1. Ta₃Nb₂W (Cmmm): hybrid DFT (HSE06) cell volume per atom 17.6 Å³ per atom
2. BaMg2O3 (Immm), at 2 GPa: DFT (PBEsol) calculated minimum vertical band gap 3.329 eV
3. SnPbSi6 (P-42m): DFT (r2SCAN) cell volume per atom 23.8 Å³ per atom
4. In₃BiO₇ (Cmcm): DFT (PBEsol) DOS within ~0.4 eV of EF 0.221 states/eV per atom, isotropic shear modulus μ (Hill approximation) 55.70 GPa, modulus of elasticity (Hill average) 149.5 GPa, highest zone-center phonon frequency of the computed cell 720.7 cm-1, VRH Poisson's ratio 0.342, isotropic aggregate VP 5.438 km/s
5. Pb₄Se₃S₅ (Cm): hybrid DFT (HSE06) cell volume per atom 27.5 Å³ per atom
6. Ti₂VSi₆ (C222): DFT (r2SCAN) calculated bandgap 0.00 eV
7. B₅N₂Sb₂As (Cm): r2SCAN+SOC formation energy 0.37 eV/atom
8. InGaMo₂O₈ (P3̄m1): DFT (r2SCAN) mass density 4.189 g/cm³, mean nearest-neighbour (NN) spacing 1.868 Å, cell parameter a 5.657 Å, cell length c 7.214 Å, mean Ga-site bond distance (CN = 6) 1.954 Å
9. SnSi5 (I-4m2), on the lattice of GeSi5: hybrid DFT (HSE06) calculated minimum vertical band gap 0.648 eV
10. NiPdAg₂O₄ (P2/m), +2% biaxial strain in the (001) plane, other dimensions held: r2SCAN+rVV10 strain-induced change in total energy 9.613 meV per atom, mean biaxial stress (tension positive) 5.991 GPa
11. Bi3SbO8 (P-1): DFT (PBEsol) cell volume per atom 13.6 Å³ per atom
12. t-LaNbO₄: LAK (remark: doubtful: it includes the strain energy of another functional's geometry) formation energy -3.46 eV/atom
13. LiBa₂CuSb₂ (P6̄m2): PET-MAD-S 1.6+D3(BJ) (machine-learned potential) (remark: without LO-TO splitting) highest optical phonon frequency at Γ 375 cm-1
14. Ge₃Si₂C (P3m1), +1% biaxial strain in the (10-10) plane: DFT (r2SCAN) lowest optical-branch frequency at the BZ center (negative for an imaginary mode) 78.27 cm-1
15. V₂NbFe (Fm3̄m): SevenNet-0 (machine-learned potential) isotropic aggregate VP 5.751 km/s, S-wave velocity of the polycrystalline material 2.093 km/s, Debye temperature (elastic) 297.0 K
16. SiSn (P63mc), -1.5% biaxial strain in the (0001) plane, other dimensions held: DFT (PBEsol) lowest optical-branch frequency at the BZ center (negative for an imaginary mode) 34.33 cm-1
17. CaAu₂Se₂ (P3̄m1): DFT (PBEsol) C44 0.97 GPa, VRH Poisson's ratio 0.423
18. W₂GaC (R3m): hybrid DFT (HSE06) lowest optical-branch frequency at the BZ center (negative for an imaginary mode) 109.8 cm-1
19. HfRhPtAl (I4̄m2): optB86b-vdW formation energy -1.02 eV/atom
20. Ti₃Ru (Immm), -1% biaxial strain in the (001) plane: DFT (r2SCAN) cell volume per atom 15.5 Å³ per atom
21. Mg₄PtAu₃Sb₄ (P4̄3m): DFT (r2SCAN) cell volume per atom 22.0 Å³ per atom
22. ScAlTe₃ (P2₁/m): PET-OMAD-S+D3(BJ) (machine-learned potential) lowest optical-branch frequency at the BZ center (negative for an imaginary mode) 22.19 cm-1
23. LiNiTe₂ (R3̄m): r2SCAN+rVV10 formation energy -0.43 eV/atom
24. LuScB₂O₆ (R3̄): r2SCAN+D3(BJ)-ATM (remark: doubtful: it includes the strain energy of another functional's geometry) formation energy -3.33 eV/atom